First-principles data

Calculations on interstitial cobalt (Coᵢ) in monoclinic HfO₂ (#14) (charge +1, spin 1, about Ci symmetry, nucleus: Hf with 7 O at 2.03 to 2.27 Å, 4.7 Å from the atom with the most spin, mean of 2 alike) with r2SCAN on HSE06 geometries yield a Voronoi atomic spin population ρ of 0.002 electrons.

With ωB97M-V//ωB97X-D3(BJ), we obtain for gaseous Ru(PhEt)(dmbd) (name: (2,3-dimethylbutadiene)(ethylbenzene)ruthenium) (remark: not checked against measurements) a vertical IP of 6.60 eV and an ionization energy (adiabatic) of 6.00 eV.

With r²SCAN, we obtain for Sb on Si's site next to interstitial H in diamond cubic Si (Fd-3m) (in its lowest form at each charge) (remark: the pair may not be bound) a relaxation volume at charge +2, Fermi level at the top of the valence band of 21.5 Å3, an Ω_rel for q = +2 with E_F at the conduction-band minimum of 15.8 Å3, a min. slope of formation energy vs. (001) biaxial tensile strain across orientational variants of the defect, q = +2, E_F = VBM of -166 meV/%, a max. slope of formation energy vs. (001) biaxial tensile strain across orientational variants of the defect, q = +2, E_F = VBM of -160 meV/%, a rate of change of the formation energy with uniaxial-stress tensile strain along [110], q = +2, Fermi energy at the valence band edge, lowest value over orientations of -94 meV/% and a maximum strain derivative of the defect formation energy over orientations, uniaxial tension along [110], charge state +2, Fermi level at the VBM of -62 meV/%.

Calculations on an F atom (bonded to W; one of 6 alike) of intact adsorbed WF6 on β-Si₃N₄ (0001) with surface densities of 6.0 nm⁻² for NH₂ and 6.0 nm⁻² for NH (areal coverage of 0.67 per square nanometer) with PBEsol ΔSCF on r2SCAN+rVV10 geometries (remark: its lab check passed, but had no case like this; less sure, as electrons probably drifted into a level that the hole pulls down) yield a binding energy E_b of the fluorine 1s level with respect to the vacuum level of the surface without adsorbates (calibrated to one measured line) of 689.58 eV.

With ωB97X-D3(BJ), we obtain for gaseous As(NH2)3 (name: triaminoarsine) a vibrational zero-point energy of 2.157 eV.

With RPBE//r2SCAN+rVV10, we obtain for the etch step (*O)SiF3 + SF4(g) → *OSF3 + SiF4(g) (SF4 breaking the last Si-O back bond; once the site has reacted with 2 HF) on α-cristobalite SiO₂ cut along the (101) plane and hydroxylated to 4.9 Q³ Si–OH groups per nm² (supercell cross-section 1.63 nm²) (remark: not checked against measurements) a ΔE_ads prior to reaction (< 0 when bound) of 0.02 eV, an E_rxn (non-interacting products minus non-interacting reactants) of 0.12 eV, a ΔE_r for the most favorable site identified (isolated reactants → isolated products) of -0.16 eV and a reaction energy from separated reactants to adsorbed products of 0.37 eV.

With transition-state theory on optB88-vdW//r2SCAN+rVV10, we obtain for the reaction [C4H7O]* + HfCl4 → Cl* + [C4H7O]HfCl3* at a full inhibitor layer of butanal (bound by butanal → C4H7O* + ½ H2; 6.1 per nm²), less one molecule per cell, on bare cobalt(0001) (cell footprint 1.47 nm², gas pressure set to 10 Pa) (remark: not checked against measurements; from a constrained structure, not a true saddle; the product can fall back, so it assumes a further step that takes 1 s; the reference layer relaxed to a lower form; the top may be a constrained point on the way into the layer; with estimated vibrations) a log10 of net reaction events per site per second at 150 °C, disregarding competing reactions of -6.7, a log10 of net reaction events per site per second at 250 °C, disregarding competing reactions of -5.5 and a log10 of net reaction events per site per second at 350 °C, disregarding competing reactions of -6.0.

With ωB97M-V/C-PCM//B3LYP-D4, we obtain for the H₃PO₄-promoted aqueous hydrolysis of the Si-Si bond of SiH(SiH₃)(OH)-SiH₃ (Si cluster model) (3 extra explicit H2O, [etchant] = 1 M, associative pathway) (remark: this method missed its lab check; the change with temperature is unreliable) a base-10 logarithm of the per-bond Eyring rate in s⁻¹ at 80 °C and an etchant concentration of 1 mol L⁻¹ of -4.9 and a base-10 logarithm of the per-bond Eyring rate in s⁻¹ at 160 °C and an etchant concentration of 1 mol L⁻¹ of -3.5.

Calculations on an O atom (bonded to 1 In, 1 Ga and 1 Zn; to 2 In, 1 Ga and 1 Zn without the defect; 3.05 Å from the defect) at an O vacancy holding one H (charge -1; as H on metal; the missing O was bonded to 1 In, 1 Ga and 2 Zn; nearest metals Zn at 1.9 Å, Ga at 1.9 Å, Zn at 2.4 Å, In at 3.2 Å and Ga at 3.4 Å) in In-Ga-Zn oxide (amorphous, 3:1:2 metal atomic ratio) with r²SCAN (remark: not checked against measurements; a learned potential made the glass; it may ionize in a larger cell; metals trap two of the electrons, and in HSE06 such forms are almost never as stable as charge +1; without the cell's charged background, about 0.2 eV higher per unit of positive charge; with the core hole its sign may differ) yield an O 1s binding energy shift in the initial-state approximation, relative to the O mean in the pristine film of 0.10 eV and an initial-state ΔBE(O 1s) vs. the same atom without the defect of -0.10 eV.

Calculations on the reaction O-H* + Mo(NtBu)2(NMe2)2 → O-Mo(NtBu)(NHtBu)(NMe2)2* (Mo(NtBu)2(NMe2)2 = bis(tert-butylimido)bis(dimethylamido)molybdenum) on amorphous MoO₃ surface bearing 4.1 OH groups per square nanometer, a model of the native oxide on Mo metal (simulation cell cross-section 1.46 nm²) with rev-vdW-DF2//r2SCAN+rVV10 (remark: r2SCAN+rVV10 missed its lab check on barriers; a lower path may exist; one patch of a glass that a learned potential made) yield a TS energy relative to separated reactants of -0.95 eV.

Calculations on a Zn atom (with a share of the trapped electrons; neighbours O at 1.92 and 1.95 Å; nearest metal Ga at 2.40 Å; 4.44 Å from the defect) at an O vacancy holding one H (charge -1; as H on metal; the missing O was bonded to 2 Ga and 2 Zn; nearest metals Zn at 2.0 Å, Ga at 2.0 Å, Zn at 2.0 Å, Ga at 2.4 Å and Zn at 3.3 Å) in amorphous-phase InGaZnO₄ with LAK on r2SCAN geometries (remark: such values missed their lab check; a learned potential made the glass; metals trap two of the electrons, and in HSE06 such forms are almost never as stable as charge +1) yield a zinc-67 quadrupolar coupling C_Q of 49.1 MHz and an EFG asymmetry parameter η of 0.26.

With rev-vdW-DF2, we obtain for the band of the Al-O stretch of OH bonded to Al (mixed with the bend of OH bonded to Al; the 3rd highest in wavenumber of 3 such; one mode per cell) on a-Al₂O₃ terminated by OH at an areal density of 7.2 nm⁻² (supercell cross-section 1.1 nm²) (remark: not checked against measurements; one small patch, and a learned potential made the glass; less sure, as it couples to atoms that were held) an integrated IR absorption intensity per cell, polarised along the surface normal of 61 km/mol.

With RPBE//rev-vdW-DF2, we obtain for Mo(C₂H₄)Cl₄ adsorbed on the Mo (110) facet (remark: the same calculation in rev-vdW-DF2 missed its lab check; some starts fell apart, so it may be short-lived) an E_form using solid Mo and CH₄, HCl and H₂ gases as references of -1.90 eV.

With ωB97M-V//PBE0-D3(BJ), we obtain for the gas-phase reaction SiH2Cl2 + HF → SiH2FCl + HCl a reaction enthalpy ΔH_r at T = 298 K of -44.1 kJ/mol, a ΔG_rxn at 298 K and 1 bar of -46 kJ/mol, a ΔG_rxn at 500 K and 1 bar of -47 kJ/mol and a ΔG_rxn at 700 K and 1 bar of -48 kJ/mol.

Calculations on tetragonal Nb₄CoSi (#124) (r2SCAN-optimized geometry) with HSE06 yield a Sharvin conductance per unit area through the (001) plane of 0.467 ×10¹⁵ S/m², a Sharvin conductance per unit area through the (100) plane of 0.403 ×10¹⁵ S/m², a Sharvin conductance per unit area through the (110) plane of 0.411 ×10¹⁵ S/m², a Sharvin conductance per unit area through the (101) plane of 0.449 ×10¹⁵ S/m² and a Sharvin conductance per unit area through the (111) plane of 0.443 ×10¹⁵ S/m².

With ωB97M-V/SMD//B3LYP-D4 with no outer waters, we obtain for the aqueous conversion of [CeF(OH)(H2O)5]⁺ (distorted capped trigonal prismatic, doublet) to [CeF(OH)(H2O)3]⁺ (trigonal bipyramidal, doublet) (balanced with H2O(l)) (remark: not checked against measurements) a standard Gibbs energy difference (products − reactants) at 25 °C of -5.3 kJ/mol.

With PBEsol on r2SCAN+rVV10 geometries, we obtain for CaZrO₃ (perovskite) (orthorhombic Pnma, fully relaxed, pseudocubic setting with a ≤ b ≤ c) (remark: not checked against measurements) a mean Born effective charge Z*_aa of O of -2.70 e, an average Born effective charge of O along the b axis of -2.77 e and a mean oxygen Born dynamical charge along c of -2.77 e.

Calculations on the gas-phase dissociative ionization e⁻ + MoO2Cl(NEt2) → MoO2(NEt2) + Cl⁺ + 2 e⁻ with PBE0-D3(BJ)//ωB97X-D3(BJ) (remark: not checked against measurements) yield a thermochemical threshold at 0 K of 17.32 eV.

Calculations on conversion of surface-bound cyclo[C(CH₂)CHCHCHCH] to cyclo[C(CH)CHCHCHCH] by O adatoms, with OH* as co-product, on Ir(211) with harmonic transition-state theory on r2SCAN+rVV10//rev-vdW-DF2 (remark: the same calculation in rev-vdW-DF2 missed its lab check on barriers) yield a log10 k_fwd (s⁻¹ per site, unit coverages) at 200 °C of -4.2, a log10 k_fwd (s⁻¹ per site, unit coverages) at 300 °C of -1.2, a log10 k_fwd (s⁻¹ per site, unit coverages) at 400 °C of 0.9 and a log10 of the reverse rate constant in s⁻¹ at 300 °C, per site at unit coverages of 2.0.

Calculations on the aqueous cleavage of the Si-N bond of Si(NHSiH3)3-NH2 (a cluster model of silicon nitride) by water (helped by H2SO4) (3 further explicit waters, etchant at 1 mol/L, its parts already together, an alternative to the lowest path found, associative path) with PBE0-D3(BJ)/SMD//B3LYP-D4 (remark: this method missed its lab check; ωB97M-V's Si-N barriers are far below those from measured etch rates) yield a ΔG‡(25 °C, largest rise from reactants or any earlier minimum) of 49.2 kJ/mol.

With PBEsol, we obtain for tetragonal (P42/nmc) HfO₂:Y with Y at a cation-site fraction of 18.8% and compensating V_O at an O-site fraction of 4.69% (zero stress, one Hf₂₆Y₆O₆₁ special quasirandom structure (SQS)) (remark: the same calculation in r2SCAN+rVV10 missed its lab check; the tetragonal cell is distorted, and is tetragonal only on average; linear only in small fields; nearer to cubic than to tetragonal) an orientationally averaged static dielectric constant, clamped cell of 31.5, a smallest principal value of ε_r^S (static) of 26.5, an intermediate principal static dielectric constant (strain-clamped) of 28.5 and a highest principal component of the static clamped-strain permittivity of 39.5.

With RPBE + a Boltzmann size-effect model, we obtain for LuIr3B2 (P6/mmm) ((0001) top surface, current along [11-20], single crystal with fully diffuse surfaces) (remark: not checked against measurements; its bulk resistivity comes from a calculation that missed its lab check; the phonons aren't converged; the lattice has imaginary phonons at 295 K in one or more functionals) a resistivity of a 5 nm wide square wire at 295 K of 180 μΩ cm, a resistivity of a 10 nm wide square wire at 295 K of 146 μΩ cm and a resistivity of a 20 nm wide square wire at 295 K of 130 μΩ cm.

Calculations on [CrO(O₂)₂(OH)]- in aqueous media (roughly pentagonal pyramidal, singlet, ligand bound by 4 O; ligand, in any protonation state: peroxide) with B3LYP-D4/C-PCM with no outer waters yield an O–H bond length for the most positively charged H of 0.971 Å, a vibrational ZPE of 76.7 kJ/mol and a Cr coordination number of 6.

With r2SCAN-D4//PBE0-D3(BJ), we obtain for the gas-phase reaction B(OiPr)3 → B(OiPr)2 + OiPr (remark: not checked against measurements) a bond dissociation enthalpy at 298 K of 533.0 kJ/mol.